We ran r2SCAN meta-GGA on an O atom (neighbours In at 2.06 Å (which has 5 O), In at 2.13 Å (5 O), In at 2.21 Å (5 O), In at 2.45 Å (5 O); 2.4 Å from the defect) at an O vacancy (charge +2; the missing O was bonded to 2 In and 2 Ga; nearest metals Ga at 2.2 Å, In at 2.3 Å, In at 2.5 Å, Ga at 2.8 Å and Zn at 3.3 Å) in amorphous oxide with a metal composition of In:Ga:Zn = 4:1:1 (remark: such values missed their lab check; a learned potential made the glass; includes a lasting rearrangement of the glass) and found that its electric quadrupole coupling constant C_Q of the O-17 nucleus is 3.08 MHz and its quadrupole asymmetry parameter η is 0.64.
We ran r2SCAN+rVV10 on one triplet O2 molecule in densified form of amorphous SiO2 (at one cell's lowest site, centred 2.57 Å from the nearest atom of the undisturbed glass, closest contact O to O 2.79 Å) (remark: not checked against measurements; the glass is a bond-switching model; the search can miss sites where the gas takes an electron or reacts) and found that its dissolution energy (referenced to the free gas, negative if favorable) is -0.14 eV and its ZPE term in the dissolution energy is 0.04 eV.
When atomic N adsorbed on bare wurtzite ZnO(10-10) (coverage 0.75 per nm²) is calculated with RPBE-D3//r2SCAN+rVV10 (remark: not checked against measurements; a bond of the surface opens), the Ead (negative values indicate attraction to the surface) is -2.30 eV and the adsorption energy E_ads, with ½ E(N2) as the adsorbate reference is 2.75 eV.
We ran LAK on r2SCAN geometries on an O atom (bonded to 4 In at 2.18 to 2.37 Å) in non-crystalline In2O3 (defect-free, quenched sample 4) (remark: such values missed their lab check; a learned potential made the glass) and found that its electric quadrupole coupling constant C_Q of the O-17 nucleus is 3.29 MHz.
When the 10 non-hydroxyl O atoms (those within 4 Å of the defect) at interstitial H (charge -1; as a hydroxyl; nearest metals Zn at 2.4 Å, In at 2.6 Å, In at 2.6 Å, In at 3.0 Å and In at 3.0 Å) in amorphous oxide with a metal composition of In:Ga:Zn = 4:2:3 is calculated with r2SCAN meta-GGA (remark: not checked against measurements; a learned potential made the glass; it may ionize in a larger cell; metals trap two of the electrons, and in HSE06 such forms are almost never as stable as charge +1; includes a lasting rearrangement of the glass; without the cell's charged background, about 0.2 eV higher per unit of positive charge), the mean initial-state ΔEB(O 1s) relative to the same atoms with no defect is -0.17 eV.
When SiFI3 adsorbed on the Co/Si termination of CoSi(100) is calculated with detailed balance with unit sticking on optB88-vdW//rev-vdW-DF2 (remark: the same calculation in rev-vdW-DF2 missed its lab check on binding energies), the log10(k_des/s⁻¹) at 200 °C is -12.4, the log10(k_des/s⁻¹) at 300 °C is -7.3 and the log10(k_des/s⁻¹) at 400 °C is -3.7.
We ran HSE06 hybrid DFT on interstitial O in amorphous In-Ga-Zn oxide (In:Ga:Zn = 1:3:6) (at a site where it rests at charge 0 as a peroxide ion, with O bonded to Ga at 1.95 Å, Zn at 2.00 Å, Zn at 2.23 Å, and O bonded to In at 2.31 Å, In at 2.36 Å) (remark: a learned potential made the glass; not checked against measurements, and a related check on crystals missed; a single hole may be bound too weakly; one site in one model) and found that its transition level ε(0/-) measured down from the CBM is 0.80 eV and its transition level ε(0/-) measured from the VBM is 1.78 eV.
We ran ωB97M-V//ωB97X-D3(BJ) on the gas-phase dissociative ionization e⁻ + AlCl(OtBu) → Al(OtBu) + Cl⁺ + 2 e⁻ (remark: not checked against measurements) and found that its thermodynamic threshold (T = 0 K) is 15.82 eV.
When perovskite BaTiO3:Ca (4 Ca_Ba per 8 f.u.) (one quasi-random cell, stress-free, space group Pmm2, pseudocubic axes a ≤ b ≤ c) is calculated with r2SCAN+rVV10 (remark: this method missed its lab check; the perovskite cell's tilts and polarity may come from its cation order; the cell is polar, so this may be a frozen ferroelectric's response), the soft-mode frequency along the a axis is 94 cm⁻¹, the soft-mode wavenumber along b is 74 cm⁻¹, the soft-mode frequency (E ∥ c) is 169 cm⁻¹, the soft-mode dielectric strength normalised to the sum over all polar phonons (E ∥ a) is 0.30, the proportion of the ionic dielectric response along b arising from the soft phonon is 0.50 and the relative weight of the soft mode in the phonon part of the permittivity (E ∥ c) is 0.17.
When interstitial O in amorphous Ga2O3 (at a site where it rests at charge 0 as a peroxide ion, with O bonded to Ga at 2.14 Å, Ga at 2.16 Å, and O bonded to Ga at 1.84 Å, Fermi level at the conduction band minimum, against ½O2) is calculated with HSE06 hybrid DFT (remark: a learned potential made the glass; not checked against measurements, and a related check on crystals missed; a single hole may be bound too weakly; one site in one model), the energy of formation for charge state -1 is -0.66 eV.
When the gas-phase dissociative ionization e⁻ + IrOF → IrF + O⁺ + 2 e⁻ is calculated with CCSD(T)//ωB97X-D3(BJ) (remark: not checked against measurements; some of this molecule's thresholds have a large triples correction; includes a large, rough spin-orbit shift), the thermodynamic threshold (T = 0 K) is 19.63 eV.
We ran HSE06 on r2SCAN+rVV10 geometries on Mg/O co-substituted wurtzite Al0.75Sc0.25N (4.17% of cation sites Mg, 4.17% of anion sites O) (stress-free, one quasi-random Al34Sc12Mg2N46O2 cell, uniform polarization reversal through the layered hexagonal structure) and found that its calculated bandgap (at the transition state) is 3.1 eV.
When W at the coincidence interface of Mo(110) with β-Si3N4(0001) (one solute atom per 1.05 nm², matched at 15:2 surface cells, rotated by 19.5°, Si3N4 strained by 3.6% and 1.5%) is calculated with r2SCAN meta-GGA (remark: not checked against measurements; an idealized interface, with no sites tried inside the Si3N4), the segregation energy at the most stable site, relative to a substitutional site in bulk Mo (negative = favorable segregation) is -0.02 eV.
We ran rev-vdW-DF2 on the CHCHCO/Cu(111) adsorption system (remark: this method missed its lab check) and found that its E_form (ref. CH4(g), H2O(g), H2(g)) is 5.22 eV.
We ran PBE0-D3(BJ)/SMD//B3LYP-D4 on the aqueous SiH2(SiH3)-H + OH⁻ reaction (Si-H cleavage, Si cluster model) (3 further explicit waters, etchant at 1 mol/L, an alternative to the lowest path found, associative path) (remark: this method missed its lab check) and found that its Gibbs energy of activation at 25 °C taken as the largest increase from the reactants or any preceding minimum is 76.6 kJ/mol.
We ran r2SCAN+rVV10 on rescaled r2SCAN geometries on chlorine trapped by the aluminum vacancy in RuAl in Pm-3m (remark: not checked against measurements; the lone vacancy reconstructs, with one Ru atom moved from its own site to a site of Al) and found that its log₁₀(N_vac/N_host) for a trapped Cl fraction of 0.5 at T = 100 °C is -59.0, its log₁₀(N_vac/N_host) for a trapped Cl fraction of 0.5 at T = 400 °C is -32.7 and its log₁₀(N_vac/N_host) for a trapped Cl fraction of 0.5 at T = 800 °C is -20.5.
When the reaction of adsorbed TiCl4 with adsorbed AlCl2 to give adsorbed AlCl3 and adsorbed TiCl3 on Al-terminated γ-TiAl(110) is calculated with harmonic transition-state theory on RPBE//rev-vdW-DF2, the log₁₀(k1/s⁻¹), forward step, per site with θ = 1 for each adsorbed reactant, T = 200 °C is 7.5, the log₁₀(k1/s⁻¹), forward step, per site with θ = 1 for each adsorbed reactant, T = 300 °C is 8.4 and the log₁₀(k1/s⁻¹), forward step, per site with θ = 1 for each adsorbed reactant, T = 400 °C is 9.0.
When a free-standing (100) slab of antipolar orthorhombic (Pbca) HfO2 with 4 cation layers (indexed on a 10.0 × 5.2 × 5.0 Å cell, bare) is calculated with r2SCAN+rVV10 (remark: not checked against measurements; it may have no barrier to the lower form; only metastable), the surface energy (mean of both faces) is 2.4 J/m², the excess energy over the monoclinic bulk crystal (space group P21/c) is 993.4 meV per cation, the E_rel with respect to the lowest minimum located for this film is 143 meV per cation and the magnitude of the vacuum-level offset between the two faces is 0.00 eV.
When the gas-phase protolysis TiCl4 + CH3OH → Ti(CH3O)Cl3 + HCl is calculated with r2SCAN-D4//ωB97X-D3(BJ) (remark: the same calculation in ωB97M-V missed its lab check on transition metals' reaction enthalpies), the ΔH of reaction at 298 K is -17.6 kJ/mol.
We ran RPBE//rev-vdW-DF2 on SiBr2N(CH3)2* → SiBrN(CH3)2* + Br* on the Si-terminated tetragonal WSi2(112) surface (remark: not checked against measurements) and found that its ΔE of reaction with adsorbates at infinite separation is -0.40 eV.
We ran rev-vdW-DF2//r2SCAN+rVV10 on the etch reaction NiCl2(s) + CNCH3(g) → NiCl2(CNCH3)(g) of crystalline NiCl2 in R-3m (remark: only r2SCAN+rVV10 has a lab check's verdict; another spin state is close in energy) and found that its ΔE_rxn per atom removed (overall reaction) is 0.76 eV.
We ran HSE06 hybrid DFT on a Si dangling bond (backed by two Si and one O) near the interface of HfO2/SiO2 on Si(001) (0.5 Å into the Si from interface 4, the lower (001) face of Si against SiO2, total charge 0, reaction: among the atoms of Si-H + HF, a step that breaks Si-H, O-H and Hf-F and forms Si-F, Hf-H and H-H) (remark: one path at one site in one model; the start differs between HSE06 and r2SCAN; not checked against measurements) and found that its EIS − [E(neutral passivated site) + E(HF, gas)] is -1.81 eV.
When a hydroxyl's O at an O vacancy holding two H (charge +2) in amorphous oxide with a metal composition of In:Ga:Zn = 5:1:6 is calculated with LAK ΔSCF on r2SCAN geometries (remark: a learned potential made the glass; some sites include a lasting rearrangement of the glass), the 1σ spread of the O 1s core-level binding-energy shift over 4 sites is 0.36 eV.
We ran r2SCAN+rVV10 on an isolated slab with 2 metal-atom layers built from bulk ferroelectric Pca21 ZrO2 in the (111) orientation (polar axis c, with 1 × (F⁻ added on the positive face and O replaced by F on the negative face) per 46 Å² cell) (remark: not checked against measurements; the k-mesh can miss a band edge) and found that its electron affinity from the bulk CBM at the positive polar surface is 3.38 eV and its χ (bulk CBM, P⁻ surface) is 2.82 eV.